DFT results

- PbAl2O4 [#40]: r²SCAN shifted to the HSE06 gap n(0) 1.84, electronic dielectric constant 3.40, real part of the complex refractive index at 589 nm 1.88, birefringence in the long-wavelength limit 0.028, optical anisotropy Δn (589 nm) 0.031, constringence 33; vs measured: PbAl2O4 (phase not stated): refractive index 1.91 (at 589 nm, in the basal plane)
- Fr2Cu3ZrF12 [R-3m]: r²SCAN shifted to the HSE06 gap n(0) 1.50, electronic dielectric constant 2.26, real part of the complex refractive index at 589 nm 1.51, birefringence in the long-wavelength limit 0.071, optical anisotropy Δn (589 nm) 0.079, constringence 64